Simulation summary

formula  case  theory  remark  result
amorphous Al2O3 on amorphous InGaZnO4  O atom (bonded to 1 Ga at 1.97 Å, 1 Zn at 2.09 Å and 2 In at 2.11 to 2.45 Å; 1.2 Å from the defect's centre; 6.8 Å into the amorphous InGaZnO4 from the other interface) at an O vacancy (charge +2; 6.4 Å into the amorphous InGaZnO4 from the interface) in a stack  HSE06 ΔSCF  atoms' shifts narrowly missed their lab check; one small model of the interface; includes a wider rearrangement of the stack; atoms move off their sites; the defect has rebonded away from its first site  core-level O 1s binding-energy shift (relative to the same atom without the defect) 1.22 eV
one B atom on free-standing monolayer 1H-MoS2 lacking two S atoms, one from each face and as near each other as possible  -  rev-vdW-DF2 on r2SCAN+rVV10 geometries  barely checked against measurements  binding energy (at its deepest site, against the free atom, positive if bound) 5.38 eV; energy relative to an adatom on the pristine sheet (at its deepest site) -2.70 eV
H-terminated Si(100)-(2×1) with one H per dimer atom  reaction Si-H* + AlMe2Cl → Si-Me* + AlHMeCl (ligand's swap with surface hydrogen), simulation cell of area 1.18 nm²  transition-state theory on HSE06-D3(BJ)//r2SCAN+rVV10  not checked against measurements  log10 of the rate of crossing the barrier in s⁻¹ (from the gas at 1 Torr, per free site, 100 °C) -6.3; log10 of the rate of crossing the barrier in s⁻¹ (from the gas at 1 Torr, per free site, 200 °C) -5.0; log10 of the rate of crossing the barrier in s⁻¹ (from the gas at 1 Torr, per free site, 300 °C) -4.2; log10 of the rate of crossing the barrier in s⁻¹ (from the gas at 1 Torr, per free site, 400 °C) -3.6; log10 of the rate constant of crossing the barrier in s⁻¹ (from the adsorbed state, 100 °C) -3.4; log10 of the rate constant of crossing the barrier in s⁻¹ (from the adsorbed state, 200 °C) -0.4
a-In-Ga-O (cation ratio In:Ga = 1:2)  O atom (bonded to 1 In and 2 Ga; 3.69 Å from the defect) at an O vacancy holding one H (charge -1; as H on metal; the missing O was bonded to 1 In and 3 Ga; nearest metals Ga at 1.4 Å, Ga at 2.0 Å, Ga at 2.3 Å, In at 3.1 Å and Ga at 3.3 Å)  HSE06 on r2SCAN geometries  such values missed their lab check; a learned potential made the glass; metals trap two of the electrons, and in HSE06 such forms are almost never as stable as charge +1  quadrupole coupling C_Q of ¹⁷O 5.26 MHz
Si-site N complexed with H in the vicinity of the Si(001)–Si3N4 interface  Si side of interface 2, d = 9.0 Å  HISS  one site in one model; the passivant doesn't stay bonded at the defect; not checked against measurements  binding energy (positive if bound) relative to a free H atom (charge 0 before and after) 3.08 eV; binding energy (positive if bound) relative to a free H atom (Fermi level at the VBM of Si) 2.94 eV; binding energy (positive if bound) relative to a free H atom (Fermi level at mid-gap of Si) 3.08 eV; binding energy (positive if bound) relative to a free H atom (Fermi level at the CBM of Si) 2.86 eV
one Hf atom on a free-standing h-BN sheet, one layer thick, with a 21.8° grain boundary built from 5-7 dislocation cores with N-N bonds  -  RPBE on r2SCAN+rVV10 geometries  the same calculation in r2SCAN+rVV10 missed its lab check  binding energy (at its deepest site, against the free atom, positive if bound) 4.48 eV; energy relative to an adatom on the pristine sheet (at its deepest site) -4.36 eV
pristine (110) facet of GaAs  recoil ejection of Ga from the surface, PKA: Ga, 3 Ga-As bonds to the surface, depth 0.66 Å below the highest atom, polar angle 25° from the outward normal, random unblocked azimuth, 1.35 nm² cell, 0 K  r²SCAN  -  mean length of its Ga-As bonds to the surface (before the kick) 2.42 Å; Bader charge of the kicked Ga (before the kick) 0.64 e; mean Bader charge of the As bonded to it (before the kick) -0.64 e
reaction AlCpCl2* → AlCl2* + (Cp)* on Al-terminated NiAl(100)  -  harmonic transition-state theory on r2SCAN+rVV10//rev-vdW-DF2  the same calculation in rev-vdW-DF2 missed its lab check on barriers  log10 of the backward rate constant in s⁻¹ (300 °C, per site at unit coverages) 7.9; log10 of the reaction probability per collision from the gas (300 °C) 0.0
an O vacancy in amorphous In-Si oxide (In:Si = 5:1)  Fermi level at the conduction band minimum, against ½O2  HSE06  a learned potential made the glass; not checked against measurements; some of its traps are shallow in r2SCAN, and may ionise in a larger cell  standard deviation over sites of the formation energy (charge 0) 0.68 eV
the intermediate in the aqueous cleavage of the Sc-N bond of ScF2(H2O)-NHSc(OH)2(H2O) (a cluster model of ScN) by H2O2 (keeping its O-O bond)  3 further explicit waters, etchant at 1 mol/L, a path on which the metal first binds the new group; at this point: with the bond whole and a new group other than water on the metal  B3LYP-D4/C-PCM  -  Sc-N distance (bond to the leaving group) 2.196 Å
Hf–O bond cleavage by F⁻ in the hafnium silicate cluster model HfF3-OSi(OH)3 in aqueous solution  3 additional explicit water molecules, 1 M etchant, pathway in which the metal first binds the incoming group  ωB97M-V/C-PCM//B3LYP-D4  this method missed its lab check; includes the metal's uptake of water; the metal may hold too few waters; forms with a further bridge, which can be much lower, were left out  Gibbs energy of the third transition state relative to the separated reactants (Hf-O breaks, 25 °C) -122.9 kJ/mol
amorphous phase of In-Ga-Zn-O with 3:2:1 cation stoichiometry  H atom (neighbours Ga at 1.78 Å (which has 4 O), In at 1.85 Å (5 O); nearest O at 2.32 and 2.47 Å) at an O vacancy holding two H (charge 0; as two H on metals; the missing O was bonded to 2 In, 1 Ga and 1 Zn; nearest metals Zn at 1.7 Å, Ga at 2.0 Å, In at 2.8 Å, In at 2.8 Å and In at 3.2 Å)  LAK on r2SCAN geometries  such values missed their lab check, which had only other elements; a learned potential made the glass; includes a lasting rearrangement of the glass  quadrupole coupling C_Q of ²H 0.072 MHz; field-gradient asymmetry η 0.11